Si8TaTi3 [Pmm2, No. 25] by PET-OMAD-S (machine-learned potential) -> volume per atom 14.1 Å^3/atom
Co5Pd3 [C2/m], -4.5% uniaxial strain along [010] by vdW-DF-cx -> total magnetic moment per atom 1.21 μB/atom
CoNa5O2S [P4/mmm, No. 123], under biaxial strain of -1% in the (001) plane by MACE-MPA-0 (machine-learned potential) (remark: without LO-TO splitting) -> highest optical phonon frequency at Γ 650 1/cm
GeHgSe2 [Pmn21, No. 31], under biaxial strain of -1.2% in the (001) plane by GGA-PBEsol -> E(ε) − E(0) 1.428 meV per atom, mean biaxial stress (tension positive) -0.779 GPa